Simulation summary

ZrTiSe4 [P2/m, monoclinic], titanium-site bismuth, site fraction 1/4 | r²SCAN+SOC | N(E) within ~0.4 eV of EF 0.258 states/eV per atom